First-principles data

La₂Cu₂O₅ [Pbam], (010) face, 10.4-Å-thick slab
functional: r2SCAN meta-GGA
electronic DOS in a window of about ±0.2 eV centered on the Fermi energy: 0.300 states/eV per atom

Ca3N [P63/mcm], neutral N vacancy, 24-atom cell, Ca-rich
functional: r2SCAN+D3(BJ)-ATM
remark: doubtful: it includes the strain energy of another functional's geometry
E_form: 0.1 eV

Fe₂Pd₈Ag [C2/m], (100) face, 13.2-Å-thick slab
functional: EAM (force field)
surface energy: 1.9 J/m²

BaLaS2F [P4/nmm], (100) surface, 4.2 Å film
functional: HSEsol
calculated Eg: 3.0 eV

SrCuInS3 [P21/m]
functional: HISS
electron effective mass m*: 0.27 m_e

MgGa₂Al₂ [I4/mmm], (100) face, 8.2-Å-thick slab
functional: HISS
electron work function: 4.4 eV

cubic double perovskite Ba₂ScTaO₆
functional: DFT (PBEsol)
V/N: 14 Å^3/atom

MoCo₃Si₅ [P3m1], (11-20) face, 5.7-Å-thick slab
functional: HISS
calculated Eg: 0.0 eV

Ba4SiGe [R-3m], (11-20) surface, 11.1 Å film
functional: r2SCAN meta-GGA
IP: 2.4 eV

anti-bixbyite Mg₃N₂, Br-for-N substitution (site 2 of 2), 1/16 substitution
functional: r2SCAN meta-GGA
remark: doubtful: the moment doesn't fit the electron count, so bands are partly filled on this k-mesh
total magnetization of the cell: 0.889 Bohr magnetons
max. atomic spin moment ms: 0.014 Bohr magnetons

USbS [P4/nmm], (100) surface, 8.0 Å film
functional: DFT-LDA
net magnetization: 0.7 Bohr magnetons per atom

K₄CdBi₂ [R-3m]
functional: HSE06 hybrid DFT
calculated direct gap Eg,dir: 0.898 eV

TiMo₅IrAg [Pmm2], Cd-for-Ag substitution, 1/4 substitution
functional: r2SCAN meta-GGA
electronic DOS in a window of about ±0.4 eV centered on the Fermi energy: 0.938 states/eV per atom

Cr2RhN [P-6m2], neutral Cr-on-Rh antisite, 36-atom cell
functional: DFT (PBEsol)
electronic DOS in a window of about ±0.4 eV centered on the Fermi energy: 0.861 states/eV per atom

post-perovskite CaIrO₃, (110) face, 6.0-Å-thick slab
functional: GAM
remark: doubtful
max. atomic spin moment ms: 0.203 Bohr magnetons

Rb₂UO₄ [I4/mmm]
functional: DFT (PBEsol)
calculated direct gap Eg,dir: 1.995 eV